Computed values

According to r2SCAN, Sc2Zr5O13 (space group R3, rhombohedral) has a shear modulus of 100 GPa, a Young's modulus of 259 GPa, a Poisson ratio of 0.29, a density of 5.45 g/cm³, a hydrostatic bulk modulus of 211 GPa and a universal anisotropy index of 0.53. As measured, Sc2Zr5O13 (R-3) has a density of 5420 kg/m³.
According to r²SCAN+U shifted to the HSE06 gap, NiP2TeO8 (space group P-1) has a refractive index at long wavelengths of 1.78, an electronic permittivity of 3.15, a refractive index at 589 nm of 1.80, a birefringence at long wavelengths of 0.105, a birefringence at 589 nm of 0.115 and a Abbe number of 38.